First-principles data

Th2S2SeH2, As atom occupying a Se lattice site in a sheet, 1 out of 4 / r2SCAN / VBM depth below vacuum: 7.12 eV
UN2 (Fm-3m), (111) surface, 18.1 Å film / PBEsol / VBM depth below vacuum: 5.43 eV
SiSSe (P21/c), sheet, 2 layers / LAK / VBM depth below vacuum: 6.54 eV
CsBeCl3 (C2/m), (110) facet, film thickness 20.9 Å / HSE12 / VBM depth below vacuum: 7.68 eV
GaSF (Pnnm), sheet, layer count 3 / LDA / VBM depth below vacuum: 8.64 eV
α-silver metavanadate (C2/c), (001) facet, film thickness 10.6 Å / r2SCAN+D3(BJ) / VBM depth below vacuum: 7.09 eV
hexagonal lanthanum bromide, (0001) facet, film thickness 6.7 Å / r2SCAN / VBM depth below vacuum: 6.80 eV
magnesium boron nitride (P63/m), (0001) facet, film thickness 4.5 Å / sX-LDA / VBM depth below vacuum: 5.48 eV
SrAg2GeS4 (I222), (001) facet, film thickness 3.8 Å / HISS+SOC / VBM depth below vacuum: 6.52 eV
MnPt3O8, sheet / r2SCAN+rVV10 / VBM depth below vacuum: 7.49 eV
KZnP (P63/mmc), (11-20) facet, film thickness 10.1 Å / HSE06 / VBM depth below vacuum: 4.32 eV
ordered Ga0.8Al0.2P0.8Sb0.2 (Cm), (010) facet, film thickness 7.9 Å / r2SCAN / VBM depth below vacuum: 5.44 eV
LuYO4 (Cm), (010) facet, film thickness 5.4 Å / r2SCAN+D3(BJ)-ATM / VBM depth below vacuum: 4.06 eV
Sc3AsTe3 (P21/m), (010) facet, film thickness 9.9 Å / PBEsol / VBM depth below vacuum: 5.11 eV
SrN6 (Fddd), (010) facet, film thickness 14.4 Å / LDA / VBM depth below vacuum: 5.97 eV
strontium monofluorophosphate (P21/c), (001) facet, film thickness 3.4 Å / PBEsol / VBM depth below vacuum: 6.63 eV